Simulation summary

According to DD-PBE0 on HSE06 geometries, magnesium replacing hafnium (MgHf) in ordered Hf0.5Zr0.5O2 (Pc, monoclinic) (polar orthorhombic phase, Hf and Zr in alternate (001) planes, charge -1, spin 1/2, about C1 symmetry, nucleus: Hf with 7 O at 2.03 to 2.26 Å, 2.26 Å from the atom with the most spin) has a spin density integrated over the atom's Voronoi cell of -0.011 electrons. At the r²SCAN on HSE06 geometries level, an oxygen self-interstitial (O_i) in hexagonal La2O3 (P-3m1, trigonal) (charge -1, spin 1/2, about C2h symmetry, nucleus: La with 7 O at 2.27 to 2.80 Å, 4.89 Å from the atom with the most spin, mean of 4 alike) (remark: this charge is never the stable one) shows a spin density integrated over the atom's Voronoi cell of 0.000 electrons. According to PBEsol on HSE06 geometries, titanium replacing tin (TiSn) in rutile SnO2 (charge +1, spin 1/2, about C2v symmetry, nucleus: Sn with 6 O at 2.06 to 2.09 Å, 4.2 Å from the atom with the most spin, mean of 4 alike) has a spin density integrated over the atom's Voronoi cell of -0.001 electrons. At the r²SCAN on HSE06 geometries level, copper replacing silicon (CuSi) in low quartz (SiO2) (charge -2, spin 1/2, about C2 symmetry, nucleus: Cu with 4 O at 1.87 to 1.93 Å, part of the defect and with the most spin) shows a spin density integrated over the atom's Voronoi cell of 0.753 electrons. According to HSE, a complex of arsenic on a lattice site and a carbon interstitial defect (As_Si–C_i) in c-Si (charge 0, spin 1/2, about Cs symmetry, nucleus: Si with 4 Si at 2.35 to 2.36 Å, 3.32 Å from the atom with the most spin, mean of 2 alike) (remark: sensitive to the k-mesh) has a spin density integrated over the atom's Voronoi cell of 0.032 electrons, a Ns↑ − Ns↓ in the atom's PAW sphere of 0.004 electrons, a local p-channel spin population (PAW-sphere projection) of 0.012 electrons and an atomic d spin population ρd (PAW sphere) of 0.001 electrons. At the DD-PBE0 on HSE06 geometries level, a titanium interstitial defect (Ti_i) in baddeleyite-type HfO2 (charge -1, spin 1/2, about C1 symmetry, nucleus: Ti with 6 O at 2.05 to 2.64 Å and 3 Hf at 2.51 to 2.79 Å, part of the defect and with the most spin) shows a spin density integrated over the atom's Voronoi cell of 0.472 electrons. According to r²SCAN on HSE06 geometries, a missing silicon atom (VSi) in zinc-blende Si0.5Ge0.5 (an ordered alloy, charge -2, spin 1, about C3v symmetry, nucleus: Ge with 4 Si at 2.40 to 2.42 Å, 4.12 Å from the atom with the most spin, mean of 6 alike) (remark: the ground state is unsure) has a spin density integrated over the atom's Voronoi cell of 0.031 electrons. According to DD-PBE0 on HSE06 geometries, carbon replacing silicon (CSi) in beta-Si3N4 (charge +1, spin 1/2, about Cs symmetry, nucleus: Si with 4 N at 1.73 to 1.75 Å, 3.35 Å from the atom with the most spin, mean of 2 alike) has a spin density integrated over the atom's Voronoi cell of 0.000 electrons.